PBE+D3 gives a sheet of 4H-SnS2 [P63mc] (1 layer) an IP of 6.76 eV. Measurements on SnS2 (P-3m1) find an ionisation energy of 6.44 eV (single crystal, 300 K, slight surface contamination, possible band bending, XPS).
BLYP predicts that the (010) surface of Ni2GeSi [Pmc21] (5.6 Å film) has a density of states within about 0.2 eV of the Fermi energy of 0.639 states/eV per atom.
DFT-PBEsol predicts that the (0001) facet of Te-I (slab thickness = 11.9 Å) has a γ_surf of 0.33 J m⁻².
DFT-PBE gives the (11-20) facet of AgNi [P-6m2] (slab thickness = 5.5 Å) a work function of 4.30 eV.
DFT-PBEsol predicts that the (110) surface of WNi [P4/mmm] (7.5 Å film) has a density of states within about 0.2 eV of the Fermi energy of 0.921 states/eV per atom.
DFT-PBE gives the neutral nitrogen interstitial (N(i)) in L12 AuAg3 (32-atom host supercell) a largest host-atom relaxation distance of 0.138 Å.
PET-OMAD-S+D3(BJ) (machine-learned potential) predicts that a 2D sheet of ZrSSe [P3m1] (layer count 1) has a heat of formation of -1.34 eV/atom.
DFT-PBE predicts that the (1 0 1) facet of Ni2Pd [I4/mmm] (slab thickness = 10.3 Å) has a net magnetic moment μ of 0.59 μB per atom.
PW91 predicts that indium substituting for tin (InSn) (next to 1 Au and 5 Cu) in Sn4Cu3Au [Cmce] (with 12.5% indium) has a density of states within about 0.4 eV of the Fermi energy of 0.295 states/eV per atom.
DFT-PBE gives the (1 0 0) facet of Sn8AuPd [C222] (slab thickness = 9.9 Å) a work function of 4.23 eV.
DFT-PBE predicts that L12 Sn3La (remark: doubtful: the average over energy may be far from the value at the Fermi level itself, and can even change the other way) has a density of states within about 0.4 eV of the Fermi energy of 0.585 states/eV per atom.
HSE03 predicts that a 2D sheet of GeSb2Te4 [R3m] (layer count 1) has a theoretical energy band gap of 0.57 eV.